At the r2SCAN on r2SCAN+rVV10 geometries level, a surface O atom (bonded to Si, and to Sn of the adsorbate; 0.4 Å below the adsorbate-free surface's top heavy atom) beside reacted Sn(NMe2)4 (turned into C8H25N4Sn (with H from the slab, on O)) on amorphous SiO2 with 4.1 OH per nm² (coverage 0.69 per nm²) (remark: one small patch, and a learned potential made the glass; the surface is metastable, as it has a lower form; other products may be lower) shows an O Bader charge (ground state) of -1.50 e and a Q$_{Bader}$ of O (final state, incl. core-hole charge) of -0.86 e.

According to r2SCAN on r2SCAN+rVV10 geometries, an O atom (bonded to H and C, and to Hf of the surface; donating an H bond to O) of intact adsorbed MeOH on bare ($\bar{1}$11) surface of monoclinic HfO$_{2}$ (coverage 0.76 per nm²) has an O Bader charge (ground state) of -1.27 e, a Q$_{Bader}$ of O (final state, incl. core-hole charge) of -0.76 e and a Bader electrons gained by the adsorbate upon core-hole creation (overestimates the charge transfer) of 0.23.

At the r2SCAN on r2SCAN+rVV10 geometries level, a surface O atom (bonded to 3 Al; accepting an H bond from O; 2.9 Å below the adsorbate-free surface's top heavy atom) beside reacted PCl3 (split into Cl2P (on O) and HCl (with H from the slab, with no bond to the surface)) on amorphous Al2O3 with 7.2 OH per nm² (coverage 0.90 per nm²) (remark: one small patch, and a learned potential made the glass; the surface is metastable, as it has a lower form; other products may be lower) shows an O Bader charge (ground state) of -1.64 e and a Q$_{Bader}$ of O (final state, incl. core-hole charge) of -0.94 e.